formula & system & functional & remark & result \\
\hline
(2×1) reconstruction of clean Si(001) & band of the Si-H stretch of SiH bonded to three Si (one mode per cell) at the reacting site after the step Ge2H6(g) → Ge2H5* + H* (at neighbouring atoms of two dimers in one row (bare Si and bare Si)), 2.4 nm² cell & DFT (PBEsol) & not checked against measurements; the product may have lower forms; rough, from few k-points & total in-plane IR intensity per cell (both components added) 38 km/mol \\
amorphous SiO2 surface carrying 4.1 × 10¹⁴ OH/cm² & band of the bend of OH bonded to Si (mixed with the Si-O stretch of OH bonded to Si; motion of the slab's own bonds; the lower in wavenumber of 2 such; one mode per cell) at the reacting site before the step O-H* + Si2Cl6 → O-Si(SiCl3)Cl2* + HCl (SiCl3 = trichlorosilyl), 1.5 nm² cell & r2SCAN+rVV10 & not checked against measurements; one small patch, and a learned potential made the glass; less sure, as it couples to atoms that were held & surface-normal component of the infrared intensity per cell 20 km/mol \\